Computed values

crystal & space group & system & theory & bulk modulus [GPa] \\
\hline
ordered RbNaLiSb$_{0.5}$P$_{0.5}$ & Pm & - & PET-MAD-S 1.6+D3(BJ) (machine-learned potential) & 17 \\
Tl$_{3}$KI$_{4}$ & Cmmm & - & r2SCAN meta-GGA & 15 \\
PbGaNi$_{2}$Fe$_{4}$ & P$\bar{4}$m2 & - & SevenNet-l3i5 (machine-learned potential) & 127 \\
TlTiBr$_{6}$ & R$\bar{3}$ & - & DFT (PBEsol) & 19 \\
Sn$_{2}$FeC$_{6}$P$_{6}$ & P$\bar{3}$1m & - & rVV10 & 26 \\
NiPtCo$_{2}$Si$_{2}$ & P$\bar{4}$m2 & - & DFT (PBEsol) & 209 \\
ordered Cs$_{0.5}$Rb$_{1.5}$PBr$_{5}$ & Pmm2 & at the lattice parameters of CsRb$_{3}$P$_{2}$Cl$_{10}$ & DFT (PBEsol) & 25 \\
In$_{4}$CuNi$_{2}$ & R$\bar{3}$m & - & DFT (PBEsol) & 90 \\
Ta3Au & Cmmm & at 8 GPa & HSE06 hybrid DFT & 236 \\
RhCoBaP$_{2}$ & I$\bar{4}$m2 & - & PET-OMat-S (machine-learned potential) & 73 \\
Ni$_{12}$Hf$_{2}$Si$_{7}$ & P$\bar{3}$ & - & MACE-MPA-0 (machine-learned potential) & 162 \\
Cu$_{4}$Y$_{2}$As$_{5}$ & I4/mmm & - & PET-OMAD-S (machine-learned potential) & 95 \\
LiIrSe2 & #164 & pressure: 4 GPa & vdW-DF-cx & 92 \\
Al$_{3}$Co$_{2}$Cu & I4/mmm & - & HSE06 hybrid DFT & 174 \\
W$_{2}$ZrSe$_{8}$ & P$\bar{3}$m1 & - & GFN1-xTB (tight binding) & 32 \\
Ag$_{3}$Ir$_{4}$ & I4/mmm & - & SevenNet-l3i5 (machine-learned potential) & 179 \\